First-principles data

r2SCAN run on S substituting for Sc at the metastable form of the coincidence interface of Al3Sc(111) with N-terminated wurtzite AlN(000-1), substituting on the most open Sc site, one solute atom per 1.16 nm², matched at 4:13 surface cells, rotated by 13.9°, AlN strained by 3.2% and 3.2% (remark: not checked against measurements; an idealized interface, with no sites tried inside the AlN; the clean interface may be only metastable; the solute relaxes over 1 Å off that site) finished: segregation energy from a substitutional site in bulk Al3Sc (negative if bound) = -2.68 eV
r2SCAN run on In-Ga-Zn oxide (amorphous, 1:1:2 metal atomic ratio), Ga atom (bonded to 4 O; 3.60 Å from the defect) at an O vacancy holding one H (charge +1; as H on metal; the missing O was bonded to 1 In and 3 Zn; nearest metals Zn at 1.8 Å, In at 2.1 Å, Zn at 2.3 Å, Zn at 2.5 Å and Zn at 3.6 Å) (remark: not checked against measurements; a learned potential made the glass; without the cell's charged background, about 0.2 eV higher per unit of positive charge; with the core hole its sign may differ) finished: initial-state Ga 1s binding-energy shift (relative to its element's mean in the defect-free film) = 0.02 eV, initial-state Ga 1s binding-energy shift (relative to the same atom without the defect) = 0.23 eV
r2SCAN+rVV10 run on α-cristobalite SiO2 (101) with silanol number αOH = 4.9 nm⁻² (single silanols), C atom (in C2H5Cl2HfO2; bonded to 2 H, O and C; one of 2 alike) of the adsorbed product of the step O-HfCl3* + glycol → O-HfCl2(OCH2CH2OH)* + HCl (earlier: HfCl4 binds at O-H and loses Cl as HCl), surface coverage 0.61 nm⁻² (remark: the product may have lower forms) finished: shortest bond length C-H = 1.09 Å, longest bond length C-H = 1.10 Å, bond length C-O = 1.41 Å, bond length C-C = 1.51 Å, height above the adsorbate-free surface's top heavy atom = 1.7 Å
RPBE//rev-vdW-DF2 run on the reaction RhO(MeCp)* → Rh(MeCp)* + O* on Rh(111) finished: activation barrier from the adsorbed reactant = 0.06 eV